Co2NiCuAl2In2 (Pm), 2 + 2 superlattice by PBEsol → density 8.064 g/cm³, mean distance to the nearest neighbour 2.483 Å, lattice constant a 8.511 Å, lattice constant b 2.951 Å, lattice constant c 8.587 Å, β of the conventional cell 90.13 °
PbSeS (P2/m), 1 + 1 superlattice by rSCAN → onset of strong absorption (10 per μm) 1.179 eV, reflectance at 589 nm 31.18 %, refractive index at 589 nm 3.362, extinction coefficient at 589 nm 0.717, refractive index at 193 nm 1.539, extinction coefficient at 193 nm 1.721
Li2MnCl4 (Cmmm) by PBEsol (remark: doubtful) → hole mass (harmonic mean over directions) 1.946 m_e
Ag2SiSTe2 (Cmc2_1) by MS-B86bl → electron effective mass 0.16 electron masses
CrCu3 (Pm-3m) by r²SCAN (remark: not the ground state) → magnetic moment 1.09 μB per atom
Li3AgH4Se4 (P2) by PBEsol → electron effective mass 0.35 electron masses
CaPd2SiP (I4mm) by HSE06 → computed band gap 0.00 eV
FeNiZn4Cd2 (P4/mmm) by PBEsol+DMFT → largest lasting moment of a d shell in the paramagnet 1.759 μB, largest instantaneous moment of a d shell 2.158 μB, mass enhancement of the quasiparticles 4.342
Cd3Zn3SeSTe4 (Pm), 1 + 1 superlattice by Stillinger-Weber (force field) → bulk modulus 57 GPa
Nb2Co2SiGe (P21/m), 2 + 2 superlattice by MACE-MPA-0 (machine-learned potential) → volume 13.9 Å³ per atom
Mo2SiP (Pmc2_1), 1 + 1 superlattice by HSE06 → computed band gap 0.00 eV
BaLaLuO2 (Pmmn), 2 + 2 superlattice by PBEsol → volume 29.0 Å³ per atom
MnPdAl2 (P4/mmm) by MACE-MPA-0 (machine-learned potential) (remark: doubtful: it relaxed to a cell whose proportions differ from the given one's by over 8%) → volume 13.5 Å³ per atom
delafossite AgAlO2 (R-3m) by BLYP → electron effective mass 0.51 electron masses
Sr2MgZnP2F2 (P21/m), 2 + 2 superlattice by PBEsol → volume 18.5 Å³ per atom
TaNbCr3Co (P2/m), 1 + 1 superlattice by r²SCAN → magnetic moment 0.47 μB per atom
CoNiFeCu (Pmn2_1), 2 + 2 superlattice by EAM (force field) → volume 11.4 Å³ per atom
ordered AlAs0.5P0.5 (P-3m1), 2 + 2 superlattice by PET-MAD-S 1.6 (machine-learned potential) → bulk modulus 96 GPa
In2Au4BiSb (Amm2), 1 + 1 superlattice by PET-OMAD-S (machine-learned potential) → formation energy -0.12 eV per atom
Cu3Ag3Al2 (P2_1/m), 2 + 2 superlattice by SevenNet-l3i5 (machine-learned potential) → formation energy -0.09 eV per atom
IrSi2 (C2/m) by r²SCAN → mean distance from Si to its 5 nearest neighbours 2.504 Å
Ti2SeS (P-6m2), 1 + 1 superlattice by LDA → density of states within about 0.4 eV of the Fermi level 0.568 states/eV per atom
MgSnSi2O6, two-dimensional structure by MS1 (remark: doubtful) → ionization energy 4.60 eV
ReSSe (F-43m) by PBEsol → volume 18.5 Å³ per atom
ordered RhAl0.5Ga0.5 (R-3m), 2 + 2 superlattice by PET-MAD-S 1.6 (machine-learned potential) → shear modulus (Hill average) 87.46 GPa, Young's modulus (Hill average) 226.1 GPa, Poisson's ratio (Hill average) 0.293, longitudinal speed of sound in a polycrystal 5.630 km/s, transverse speed of sound in a polycrystal 3.048 km/s, elastic Debye temperature 427.0 K
Sc8FeRuCo2 (P422), 1 + 1 superlattice by r²SCAN → formation energy -0.17 eV per atom
CrFeIr6 (P4/mmm), 1 + 1 superlattice by PBEsol (remark: doubtful) → magnetocrystalline anisotropy (positive for an easy axis) -0.100 meV/atom, magnetocrystalline anisotropy per volume (positive for an easy axis) -1.193 MJ/m³
U2AsPS2 (P4/nmm), 1 + 1 superlattice by r²SCAN → density of states within about 0.4 eV of the Fermi level 0.825 states/eV per atom, spin polarisation near the Fermi level 76.93 %, largest spin moment on one atom 2.484 μB
Zr2Ti2Ag (Cmme), 2 + 2 superlattice by MVS (remark: doubtful: the cells may differ in a second way, such as a distortion that only some of them made, so their differences needn't come from the stated change) → density of states within about 0.4 eV of the Fermi level 0.956 states/eV per atom
LaCoGe2Si (I4mm) by WC → density of states within about 0.4 eV of the Fermi level 0.387 states/eV per atom
CoPdGe2 (Pmc2_1), 1 + 1 superlattice by PET-OMat-S (machine-learned potential) → formation energy -0.33 eV per atom
MgCdGe2P4 (R3m), 2 + 2 superlattice by AM05 → density of states within about 0.4 eV of the Fermi level 0.220 states/eV per atom